clean (110) facet of W, reaction [C4H9S]* + HfI4 → I* + [C4H9S]HfI3 at a full inhibitor layer of butanethiol (bound by BuSH → C4H9S* + ½ H2; 6.1 per nm²), 10 Pa gas pressure, 1.48 nm² cell
functional: transition-state theory on rev-vdW-DF2//r2SCAN+rVV10
remark: not checked against measurements; an inhibitor lifts off the surface, over an unknown barrier; from a constrained structure, not a true saddle; the final products' energy is unknown; with estimated vibrations
log10 of the site-normalised net rate (s⁻¹) at 150 °C, parallel reactions not considered: -46.6
log10 of the site-normalised net rate (s⁻¹) at 250 °C, parallel reactions not considered: -38.1
log10 of the site-normalised net rate (s⁻¹) at 350 °C, parallel reactions not considered: -32.3

amorphous HfO2 with 6.7 OH per nm², carrying the product of Mo(cht)(CO)3 → Mo(cht)(CO)2* + CO, reaction Mo(cht)(CO)2* + H2 → MoH(CO)2(cht·H)*, 1.19 nm² cell, gas at 10 Pa
functional: transition-state theory on HSE06-D3(BJ)//r2SCAN+rVV10
remark: not checked against measurements; a barrierless path may exist; a lower path may exist; one patch of a glass that a learned potential made; the precursor's own reaction is doubtful; the product can fall back, so it assumes a further step that takes 1 s; the reference surface relaxed to a lower form; the saddle may be that of another motion; the surface rearranged as it relaxed
log10 of the site-normalised net rate (s⁻¹) at 150 °C, parallel reactions not considered: -14.0
log10 of the site-normalised net rate (s⁻¹) at 250 °C, parallel reactions not considered: -13.3
log10 of the site-normalised net rate (s⁻¹) at 350 °C, parallel reactions not considered: -12.9
log10 of the site-normalised net rate (s⁻¹) at 450 °C, parallel reactions not considered: -12.6

clean (0001) facet of Ru, reaction Al(iBu)3 → C12H26Al* + H* (by C-H scission; Al(iBu)3 = triisobutylaluminium) at a full inhibitor layer of aniline (bound by aniline → C6H6N* + ½ H2; 1.9 per nm²), 10 Pa gas pressure, 1.57 nm² cell
functional: transition-state theory on optB88-vdW//r2SCAN+rVV10
remark: not checked against measurements; assumes that the H is carried off; with estimated vibrations
log10 of the site-normalised net rate (s⁻¹) at 150 °C, parallel reactions not considered: -3.2
log10 of the site-normalised net rate (s⁻¹) at 250 °C, parallel reactions not considered: -0.1
log10 of the site-normalised net rate (s⁻¹) at 350 °C, parallel reactions not considered: 2.0

amorphous Ta2O5 with 4.7 OH per nm², carrying the product of O-H* + Ru(acac)3 → O-Ru(acac)2* + Hacac, reaction Ru(acac)2* + H2 → RuH(acac)* + Hacac, 10 Pa gas pressure, 1.27 nm² cell
functional: transition-state theory on r2SCAN+rVV10
remark: not checked against measurements; a higher saddle may lie on the way; a structure isn't fully relaxed; an unconfirmed saddle; from a constrained structure, not a true saddle; one patch of a glass that a learned potential made; the slab has a lower form
log10 of the site-normalised net rate (s⁻¹) at 150 °C, parallel reactions not considered: -7.4
log10 of the site-normalised net rate (s⁻¹) at 250 °C, parallel reactions not considered: -4.7
log10 of the site-normalised net rate (s⁻¹) at 350 °C, parallel reactions not considered: -3.3
log10 of the site-normalised net rate (s⁻¹) at 450 °C, parallel reactions not considered: -2.5

bare C54-TiSi2(001), reaction C4H12NSi* → CH3* + C3H9NSi* at a full inhibitor layer of bis(dimethylamino)dimethylsilane (bound by SiMe2(NMe2)2 → SiC4H12N* + C2H6N*; 1.3 per nm²), 1.57 nm² cell
functional: transition-state theory on r2SCAN+rVV10
remark: this method missed its lab check on layers' densities and losses; faster ways of decomposing weren't searched; the product can fall back, so it assumes a further step that takes 1 s; the products may lie far above their lowest places; the slab has a lower form; with estimated vibrations
log10 of the site-normalised net rate (s⁻¹) at 150 °C, parallel reactions not considered: -4.9
log10 of the site-normalised net rate (s⁻¹) at 250 °C, parallel reactions not considered: -4.1
log10 of the site-normalised net rate (s⁻¹) at 350 °C, parallel reactions not considered: -3.5
log10 of the site-normalised net rate (s⁻¹) at 450 °C, parallel reactions not considered: -3.2

methylated amorphous SiO2 (a model of SiOCH), with 2.8 Si-CH3 and 1.4 OH per nm², carrying the product of O-H* + Ru(EtCp)(NC4H4) → O-Ru(EtCp)* + pyrrole, reaction Ru(EtCp)* + H2 → RuH* + EtCpH, 10 Pa gas pressure, 1.45 nm² cell
functional: transition-state theory on HSE06-D3(BJ)//r2SCAN+rVV10
remark: not checked against measurements; from a constrained structure, not a true saddle; one patch of a glass that a learned potential made; the adsorbed and transition states count from slightly different forms of the surface; the reference surface relaxed to a lower form; the slab may have a lower form; with estimated vibrations
log10 of the site-normalised net rate (s⁻¹) at 150 °C, parallel reactions not considered: -27.8
log10 of the site-normalised net rate (s⁻¹) at 250 °C, parallel reactions not considered: -20.8
log10 of the site-normalised net rate (s⁻¹) at 350 °C, parallel reactions not considered: -16.2
log10 of the site-normalised net rate (s⁻¹) at 450 °C, parallel reactions not considered: -12.8

clean (111) facet of Cu, reaction [C4H7O2]* + Ru(tmm)(CO)3 → [C4H7O2]Ru(tmm)(CO)2* + CO (Ru(tmm)(CO)3 = tricarbonyl(trimethylenemethane)ruthenium) at a full inhibitor layer of butanoic acid (bound by nPrCOOH → C4H7O2* + ½ H2; 6.1 per nm²), less one molecule per cell,, 10 Pa gas pressure, 1.48 nm² cell
functional: transition-state theory on r2SCAN+rVV10
remark: not checked against measurements; an unconfirmed saddle; the separated products may be too high; with estimated vibrations
log10 of the site-normalised net rate (s⁻¹) at 150 °C, parallel reactions not considered: -24.2
log10 of the site-normalised net rate (s⁻¹) at 250 °C, parallel reactions not considered: -19.8
log10 of the site-normalised net rate (s⁻¹) at 350 °C, parallel reactions not considered: -16.8

Si₀.₅Ge₀.₅(100)-(2×1):H (1 H per dimer atom), reaction Si-H* + Si3H8 → Si-SiH(SiH3)2* + H2, 10 Pa gas pressure, 1.22 nm² cell
functional: transition-state theory on r2SCAN+rVV10
remark: this method missed its lab check on sticking probabilities; one random arrangement of the alloy; with estimated vibrations
log10 of the site-normalised net rate (s⁻¹) at 150 °C, parallel reactions not considered: -21.1
log10 of the site-normalised net rate (s⁻¹) at 250 °C, parallel reactions not considered: -17.0
log10 of the site-normalised net rate (s⁻¹) at 350 °C, parallel reactions not considered: -14.3
log10 of the site-normalised net rate (s⁻¹) at 450 °C, parallel reactions not considered: -12.2